DFT results

Q: What does r2SCAN+D4 give for Al2 Ga1 Te3(20-1) (space group C2/m, monoclinic)?
A: The surface energy is 0.10 J/m2.

Q: What does r2SCAN+rVV10 give for the (110) surface of alpha-SrSiO3 (space group C2/c)?
A: The surface energy is 0.98 J/m2.